{"formula": "ordered Hg0.4Zn0.6S", "sg": "R3m, rhombohedral", "case": "-2% [1-100] uniaxial strain", "xc": "PET-OMAD-S (machine-learned potential)", "E_strained − E_unstrained [meV atom⁻¹]": 1.656, "tension-positive uniaxial stress [GPa]": -1.229}
{"formula": "Ca2Nb2O7", "sg": "C2/m", "case": "-1% biaxial strain in the (001) plane", "xc": "DFT (r2SCAN)", "E_strained − E_unstrained [meV atom⁻¹]": 1.397, "average of the two in-plane principal stresses (tension taken as positive) [GPa]": -1.265}
{"formula": "LiFeI4", "sg": "P2/m, monoclinic", "case": "antiferromagnetic order between adjacent (100) planes", "xc": "rev-vdW-DF2", "density of states N(E) averaged over approximately E_F ± 0.4 eV [states/eV per atom]": 0.887}
{"formula": "ordered Ba0.5Sr0.5TiSn2O6", "sg": "I4mm, tetragonal", "case": "+2% (001) biaxial strain", "xc": "GW (G0W0 from HSE06)", "calculated E_g [eV]": 3.2}